Computed values

Q: What does RPBE ΔSCF on r²SCAN+rVV10 geometries give for a surface Ta atom (bonded to 4 N, and to Cl of the adsorbate; 0.7 Å below the adsorbate-free surface's top heavy atom) beside reacted SiCl2 (split into ClSi (on N and Ta) and Cl (on Ta)) on clean c-TaN(100) with a distorted structure (θ = 0.65 nm⁻²) (remark: its lab check passed, but had no case like this; the thin slab distorts; the surface is metastable, as it has a lower form; includes a rearrangement of the slab; the slab is probably too thin, so it may be 0.4 eV off; other products may be lower)?
A: The Ta 4f7/2 binding energy shift relative to the substrate peak is -0.65 eV.